Simulation summary

Calculations on NiLi2H7 (Fm-3m) with r²SCAN yield a density of 2.13 g/cm^3, a formation energy ΔE_cp relative to the most competing phases of 217 meV/atom, a cohesive energy E_c of 2.44 eV/atom and a D(E_F) of 0.11 per eV per atom.
Calculations on B7O9Cl3 (R3) with r²SCAN yield a density of 1.05 g/cm^3, a formation energy ΔE_cp relative to the most competing phases of 31 meV/atom and a cohesive energy E_c of 6.04 eV/atom.
Calculations on SmNiO3H (Pmc2_1) with r2SCAN+U yield a density of 7.11 g/cm^3 and a formation energy ΔE_cp relative to the most competing phases of 127 meV/atom.
Calculations on Nb2K4S11 (C2) with r2SCAN+rVV10 yield a density of 2.55 g/cm^3, a formation energy ΔE_cp relative to the most competing phases of 55 meV/atom and a cohesive energy E_c of 4.03 eV/atom.
With r²SCAN, we obtain for B2 MgAg (Pm-3m) a density of 6.09 g/cm^3, a cohesive energy E_c of 2.50 eV/atom and a D(E_F) of 0.27 per eV per atom. In the lab, MgAg (Pm-3m) shows a density of 6.089 g/cm³ (beta', single crystal, 150 K).
With r²SCAN, we obtain for SnNi5SiP3 (Cmc2_1) a density of 6.77 g/cm^3, a formation energy ΔE_cp relative to the most competing phases of 42 meV/atom, a cohesive energy E_c of 4.54 eV/atom and a D(E_F) of 0.33 per eV per atom.
With r²SCAN, we obtain for RuAg2AsO6 (P1) a density of 6.53 g/cm^3, a formation energy ΔE_cp relative to the most competing phases of 22 meV/atom and a cohesive energy E_c of 4.08 eV/atom.
Calculations on Os2USi2 (I4/mmm) with r²SCAN yield a density of 13.44 g/cm^3, a cohesive energy E_c of 6.89 eV/atom and a D(E_F) of 0.605 per eV per atom.